* trigonal Ir<sub>2</sub>Zn<sub>3</sub>Sn<sub>5</sub> (space group No. 143): DFT (r2SCAN) E<sub>form</sub> -0.19 eV per atom
* monoclinic Y<sub>6</sub>CrGe (space group No. 12): DFT (r2SCAN) largest atomic magnetic moment 3.99 Bohr magnetons, magnetization 0.00 T, modulus of the electron spin polarization P(E<sub>F</sub>) 0.00 %, E(lowest non-FM order) − E(FM) -81 meV per magnetic atom
* orthorhombic SbTeBr (space group No. 62): r2SCAN+rVV10 G 6 GPa, tensile modulus 17 GPa
* rhombohedral FeVO<sub>3</sub> (space group No. 155): hybrid DFT (HSE06) largest atomic magnetic moment 3.96 Bohr magnetons, magnetization 0.00 T; vs observed: FeVO3 (phase not stated): saturation moment per atom 0.03 μB (4.2 K, at 11 kG, weak net moment, vibrating coil magnetometer)
* chalcopyrite CuAlTe<sub>2</sub>: GLLB-SC theoretical difference between the direct and fundamental band gaps (GLLB-SC) 0.00 eV
* Sr2IrO4 (space group I41/acd): DFT (r2SCAN) E<sub>form</sub> -2.19 eV per atom
* Li4SeO5 (space group I4/m): DFT (r2SCAN) G 64 GPa, tensile modulus 151 GPa
* tetragonal Ba<sub>2</sub>LuO<sub>3</sub>(O<sub>2</sub>) (space group No. 123): DFT (r2SCAN) E<sub>form</sub> -2.43 eV per atom
* CoMnSc2O6 (space group P31m): r2SCAN+U theoretical smallest direct gap 0.29 eV
* orthorhombic GeRu<sub>2</sub>O<sub>6</sub> (space group No. 60): DFT (r2SCAN) atomic volume 10.0 Å3/atom
* monoclinic Ag<sub>4</sub>MnO<sub>3</sub>S (space group No. 6): r2SCAN+rVV10 atomic volume 14.3 Å3/atom
* rhombohedral In<sub>2</sub>Te<sub>3</sub> (space group No. 160), no spin: r2SCAN+rVV10 E<sub>form</sub> -0.39 eV per atom; vs observed: In2Te3 (F-43m): formation enthalpy -47 kcal/mol (298 K)